Computed values

At the r2SCAN molecular dynamics level, the recoil ejection of F from the surface of F-modified Al(110) (13.3 F nm⁻² added to the bare surface) (kick along the outward normal to the F atom, which has 1 F-Al bond to the surface and is outermost, 0.90 nm² cell at 0 K, one trajectory after a recoil of 9.392 eV) shows a force pulling the F back (at 59.7 fs) of 0.34 eV/Å.